Computed values

Q: What does LDA give for Zn_Ag (next to 5 Ag and 7 Au) in Ag5Au7 (C2/m, no. 12) (1-in-15 replacement) (remark: doubtful)?
A: The density of states within about 0.4 eV of the Fermi energy is 0.242 states/eV per atom.

Task: estimate the vdW-DF result for Y substituting for Sc in Sc2IrAl (Fm-3m) (1 in 16).
Answer: density of states within about 0.4 eV of the Fermi energy 0.453 states/eV per atom